AM05 run on ScMgKN₂ in P4̄m2 finished: effective mass of electrons = 0.40 m₀
r2SCAN run on CrAgSeTe in R3m, under biaxial strain of +1.5% in the (0001) plane finished: density of states within about 0.2 eV of the Fermi energy = 0.445 states/eV per atom, Fermi-surface average of vF = 3.841 10⁵ m/s, spin polarization P close to the Fermi level = 95.88 %, largest local magnetic moment (spin contribution) = 3.436 μ_B
r2SCAN run on Fe₅La in P6/mmm finished: formation energy = 0.11 eV/atom
HSE06@PBE run on MoSSe in P63mc finished: calculated minimum direct band gap = 2.206 eV
r2SCAN run on V₃Ge in P6₃/mmc finished: magnetic moment = 0.27 Bohr magnetons per atom
PET-OMat-S (machine-learned potential) run on Mn₄N (tetramanganese nitride) in P4̄3m finished: formation energy = 0.08 eV/atom [measured: Mn4N (Pm-3m): formation enthalpy = -30 kcal/mol (298 K)]
PET-MAD-S 1.6 (machine-learned potential) run on Al₂NiRu in Cmmm, [100] axis strained by +3%, remaining dimensions unchanged finished: strain-induced change in total energy = 10.80 meV atom⁻¹, longitudinal stress in uniaxial tension (+) or compression (−) = 8.855 GPa
MACE-MPA-0 (machine-learned potential) run on Al₂Mg in Fd3̄m, under biaxial strain of +1.5% in the (001) plane, other dimensions fixed finished: strain-induced change in total energy = 3.413 meV atom⁻¹, ⟨σ∥⟩ (tension positive) = 1.861 GPa
PBEsol run on SnZrS₄ in Pc finished: lattice parameter a = 6.043 Å, b = 6.475 Å, c lattice constant = 6.326 Å, ρ_calc = 4.580 g/cm³, average nearest-neighbor distance ⟨dNN⟩ = 2.545 Å, cell angle beta (conventional cell) = 97.81 deg
optB88-vdW run on TiSi2O6 in C222 finished: direction-averaged hole mass mh (harmonic mean) = 2.006 m₀
PBE run on Au3CuSn4 in P2/m finished: formation energy = -0.15 eV/atom
PBE+D3(BJ) run on HfVSSe₃ in P3m1 finished: lattice parameter a = 3.523 Å, c lattice constant = 11.71 Å, ρ_calc = 6.572 g/cm³, average nearest-neighbor distance ⟨dNN⟩ = 2.536 Å, smallest first-neighbour distance of hafnium = 2.509 Å, distance from hafnium to the furthest atom in its first coordination sphere = 2.643 Å
PBEsol run on FeTe (ferrous telluride), sheet (remark: doubtful) finished: density of states within about 0.2 eV of the Fermi energy = 0.477 states/eV per atom, spin polarization P close to the Fermi level = -22.66 %
HSE06 run on MnO (manganous oxide) in R3̄m, under biaxial strain of -3% in the (0001) plane finished: magnetic moment = 0.00 Bohr magnetons per atom
r2SCAN run on ordered In₀.₅Al₀.₅N in I4̄2d finished: calculated minimum direct band gap = 1.839 eV [measured: In0.5Al0.5N (alloy, wurtzite, P63mc): optical gap = 2.56 eV (film, sputtered on sapphire, degenerate n-type 10^20-10^21 cm-3, Burstein-Moss shifted)]
PBE run on Ta2Nb2Se3STe4, sheet finished: lattice parameter a = 7.048 Å, b = 12.33 Å, average nearest-neighbor distance ⟨dNN⟩ = 2.615 Å, out-of-plane distance between the outermost atoms = 3.959 Å